Simulation summary

crystal, system, method, remark, "average ICOHP per intact back bond to F or N prior to modification, for surface Al subsequently coordinated by 1 added F [eV]", "ICOHP averaged over the intact back bonds from surface Al carrying 1 added F to its F and N neighbors, after modification [eV]"
"AlN(0001), with three F for every four top Al atoms, after replacing 3.0 N per nm² by 3 F each", 1.00 nm² cell, r2SCAN+rVV10, "a rebuilt layer, which a real surface needn't reach; from a provisional projection; the polar slab has an unscreened field", -5.20, -5.40